Computed values

At the harmonic transition-state theory on rev-vdW-DF2 level, the reaction CH3C(O)2CHC(CH3)O* → acac* + O* on Ru(0001) (acac: acetylacetonate) (remark: this method missed its lab check on barriers) shows a decadic logarithm of the forward rate coefficient in s⁻¹ at 200 °C of 11.5, a decadic logarithm of the forward rate coefficient in s⁻¹ at 300 °C of 11.9, a decadic logarithm of the forward rate coefficient in s⁻¹ at 400 °C of 12.2 and a log₁₀(k_−1/s⁻¹), reverse step, per site with θ = 1 for each reacting adsorbate, T = 300 °C of 1.4.
According to HSE06 on r2SCAN geometries, a Zn atom (bonded to 4 O at 1.93 to 2.04 Å) in InGaZnO4 in a low-density amorphous state at 5.24 g/cm³ (pristine structure from quench run 2) (remark: such values missed their lab check; a learned potential made the glass) has a ⁶⁷Zn NQCC (C_Q) of 17.2 MHz.
According to HSE06+rVV10 on r2SCAN+rVV10 geometries, one Sb atom on free-standing monolayer 1T-HfSe2 with two Se vacancies, one in each face and as close as they can be (where it lands, in a periodic sheet of 46 atoms) (remark: the spin state depends on the k-mesh) has a highest occupied level relative to vacuum on the atom side of -5.11 eV and a LUMO energy referenced to vacuum at the atom-bearing face of -4.79 eV.
At the DFT-r2SCAN level, an O atom (bonded to 2 Ga; 2.76 Å from the defect) at an O vacancy holding two H (charge 0; as two H on metals; the missing O was bonded to 4 Ga; nearest metals Ga at 1.8 Å, Ga at 2.1 Å, Ga at 2.2 Å, Ga at 2.3 Å and Ga at 3.2 Å) in amorphous Ga2O3 (remark: not checked against measurements; a learned potential made the glass; with the core hole its sign may differ) shows an initial-state chemical shift of the O 1s binding energy from its mean in the defect-free film of -0.62 eV and an O 1s binding energy shift in the initial-state approximation, relative to the same atom without the defect of -0.16 eV.
At the PBEsol + transition-state theory with r2SCAN vibrations level, Re2Al in I4/mmm (at stoichiometry) (remark: the same calculation in r2SCAN missed its lab check on diffusion in compounds; a lower path may exist) shows an activation energy for net-transport (non-tracer) diffusion of Al along the c axis at 300 °C of 7.48 eV, a log10 D_Al (cm²/s) at 100 °C, ∥ c, net transport, not tracer of -98.7, a log10 D_Al (cm²/s) at 300 °C, ∥ c, net transport, not tracer of -63.5 and a log10 D_Al (cm²/s) at 400 °C, ∥ c, net transport, not tracer of -53.7.
According to DD-PBE0 on HSE06 geometries, the complex formed by a lattice vacancy and a substitutional oxygen dopant (VC–OC) in diamond (C) (charge -1, spin 3/2, about Cs symmetry, nucleus: C with 3 C at 1.48 Å, with the most spin) (remark: the ground state is unsure) has a ¹³C Fermi contact term a of 57.1 MHz, an anisotropic ¹³C HFC A_aniso (A∥ = A_iso + 2A_aniso) of 25.3 MHz and a ∫(ρ↑ − ρ↓) dV over the atom's Voronoi cell of 0.640 electrons.
At the ωB97M-V//ωB97X-D3(BJ) level, the product complex of the gas-phase reaction Ru(dmpd)2 + Si(NH2)4 → Ru(NHSi(NH2)3)(dmpd) + Hdmpd (singlet; second reactant: a molecular model of an amino group; surface modeled: silicon nitride; Hdmpd: 2,4-dimethyl-1,3-pentadiene, dmpd: 2,4-dimethylpentadienyl) (remark: not checked against measurements) shows a relative enthalpy at 298 K (vs. separated reactants) of 65.3 kJ mol⁻¹.
According to r2SCAN+rVV10, the reaction MoO2Cl2 → MoO2Cl* + Cl* (dissociative adsorption) on bare W(110) (1.13 nm² cell) (remark: this method missed its lab check on barriers; a lower path may exist; no saddle was found) has an E_a from the start of the path of 0.00 eV.
At the HSE06 on r2SCAN geometries level, an In atom (neighbours O at 2.01, 2.08, 2.18, 2.23 and 2.24 Å; nearest metal Zn at 2.93 Å; 5.02 Å from the defect) at an O vacancy (charge +1; the missing O was bonded to 1 In, 1 Ga and 2 Zn; nearest metals Zn at 1.8 Å, Zn at 1.8 Å, In at 2.6 Å, Ga at 2.9 Å and Zn at 3.5 Å) in a-In–Ga–Zn–O with cation ratio In:Ga:Zn = 5:1:6 (remark: a learned potential made the glass; it may ionize in a larger cell; this form is never the stable one in HSE06) shows a s contribution to the local spin moment in the PAW sphere of 0.003 electrons, a l = 1 projected spin population in the atom's PAW augmentation sphere of 0.002 electrons and a d-orbital spin population in the atom's PAW sphere of 0.000 electrons.
According to ωB97M-V//ωB97X-D3(BJ), the reaction TaHCl4⁺(g) → TaCl4⁺(g) + H(g) (remark: not checked against measurements) has a ΔE_diss(0 K) of -0.04 eV.
According to HSE06 + one-dimensional multiphonon theory, a sulfur-on-nitrogen substitution (SN) in beta-Si3N4 (3-fold Si-coordinated N site, mean distance 1.73 Å, total magnetic moment 1 μB for q = 0 and 0 μB for q = -1) (remark: one charge is never the lowest (negative U); such values missed their lab check badly, and real capture can be far faster) has a direct multiphonon electron capture cross-section at 300 K, charge state 0 of 2.4e-16 cm², a direct multiphonon electron capture cross-section at 150 K, charge state 0 of 2.1e-16 cm², a direct multiphonon electron capture cross-section at 450 K, charge state 0 of 3e-16 cm², an electron capture coefficient C_n at 300 K by direct multiphonon capture, initial charge state 0 of 3.3e-09 cm³/s and an apparent activation energy for thermally activated electron capture, from σ_n(T) near 300 K, capture at charge 0 of 0.01 eV.
According to r2SCAN+rVV10//rev-vdW-DF2, CCHCHCC_ads on molybdenum (321) (remark: the same calculation in rev-vdW-DF2 missed its lab check) has a ΔE_f [CH4(g)/H2(g) reference] of 4.31 eV.